Q: What does r2SCAN molecular dynamics give for a recoil event initiated on the phosphorus sublattice of cubic gallium phosphide GaP (space group F-43m) (bonded to 4 Ga, 144-atom cell at 0 K, kicked about 3° off [100], 52° from pointing at a bonded neighbour, on a line that passes 1.8 Å from the Ga atom 4.2 Å ahead) (remark: not checked against measurements; from the kinematics of one head-on collision with a free atom)?
A: The kinematic threshold energy Eth of incident Xe ions for any lasting lattice damage is 20.2 eV and the threshold electron energy for any lasting knock-on damage is 153 keV.